First-principles data

When monoclinic Cd<sub>2</sub>Sn<sub>2</sub>S<sub>3</sub>Se [Cm] is calculated with HSE, the computed band gap E<sub>g</sub> is 1.5 eV. When orthorhombic SrCaIr<sub>4</sub>Ge<sub>4</sub> [Cmmm] ((001) biaxial strain, ε = +1.5%) is calculated with HISS, the computed band gap E<sub>g</sub> is 0.0 eV. When cubic ZnCuSi [F-43m] (at the lattice parameters of AuCuSi) is calculated with r²SCAN, the computed band gap E<sub>g</sub> is 0.0 eV. We ran HSE on monoclinic HfZr<sub>2</sub>VN<sub>4</sub> [P2/m] (at the lattice parameters of HfZr<sub>2</sub>TaN<sub>4</sub>) and found that its computed band gap E<sub>g</sub> is 0.0 eV. When B2CO [I-42d] is calculated with DD-RSH-CAM, the computed band gap E<sub>g</sub> is 5.0 eV. We ran r2SCAN+rVV10 on tetragonal ZrTiSi [I4/mmm] and found that its computed band gap E<sub>g</sub> is 0.0 eV. We ran evGW0@r2SCAN on monoclinic Sr<sub>2</sub>YSbO<sub>6</sub> [C2/m] (at the lattice parameters of Sr<sub>2</sub>ScSbO<sub>6</sub>) and found that its computed band gap E<sub>g</sub> is 7.2 eV. When IrRhZnAl [F-43m] is calculated with optB88-vdW, the computed band gap E<sub>g</sub> is 0.0 eV. We ran HSE06+D3 on monoclinic nitrogen dioxide (at a pressure of 2 GPa) and found that its computed band gap E<sub>g</sub> is 4.2 eV. When HgIn4Bi4Se [R3m] is calculated with HSE, the computed band gap E<sub>g</sub> is 0.0 eV. We ran HSE on trigonal YSc<sub>2</sub>Al<sub>3</sub>N<sub>6</sub> [P-3m1] and found that its computed band gap E<sub>g</sub> is 1.0 eV. We ran r²SCAN on rhombohedral CaNbO<sub>3</sub> [R-3c] and found that its computed band gap E<sub>g</sub> is 0.0 eV. We ran HSE on cubic ZrZnCu<sub>4</sub> [F-43m] (at the lattice parameters of ZrAuCu<sub>4</sub>) and found that its computed band gap E<sub>g</sub> is 0.0 eV. We ran v2-sregTM on monoclinic Cd<sub>3</sub>Zn<sub>3</sub>S<sub>2</sub>Se<sub>4</sub> [Cm] and found that its computed band gap E<sub>g</sub> is 1.3 eV. When tetragonal Be<sub>2</sub>SeTe [I-42d] ((100) biaxial strain, ε = +2.25%) is calculated with B3PW91, the computed band gap E<sub>g</sub> is 3.2 eV. We ran HSE06+D3 on trigonal Hf<sub>2</sub>SnSe<sub>6</sub> [P-3m1] (ε<sub>biax</sub> = +1.5% in the (0001) plane, all other strains zero) and found that its computed band gap E<sub>g</sub> is 1.3 eV. When B3 zinc(II) oxide is calculated with HSE, the computed band gap E<sub>g</sub> is 2.4 eV. In experiments on it, the band gap is 3.27 eV (zinc blende). When triclinic CaMgTl<sub>2</sub>Br<sub>5</sub>Cl [P1] is calculated with DSH, the computed band gap E<sub>g</sub> is 5.7 eV. When wurtzite silicon carbide (+2.4% uniaxial deformation along [1-100], cell otherwise fixed) is calculated with GW (G0W0@HSE06), the computed band gap E<sub>g</sub> is 3.5 eV. Experimentally, unstrained SiC (2H, P63mc) has a band gap of 3.3 eV (298 K, indirect, approximate). We ran r2SCAN+rVV10 on hexagonal ScRuGe [P-62m] and found that its computed band gap E<sub>g</sub> is 0.0 eV. When trigonal Ge<sub>2</sub>MgS<sub>2</sub>Te [P3m1] is calculated with r²SCAN, the computed band gap E<sub>g</sub> is 0.8 eV. We ran SG4 on Cd4ZnHgSe6 [Cm] and found that its computed band gap E<sub>g</sub> is 0.2 eV. We ran HSE on trigonal RhAuSn<sub>2</sub> [P-3m1] and found that its computed band gap E<sub>g</sub> is 0.0 eV. We ran HISS+SOC on tetragonal Pt<sub>3</sub>AuZn<sub>4</sub> [P4/mmm] and found that its computed band gap E<sub>g</sub> is 0.0 eV.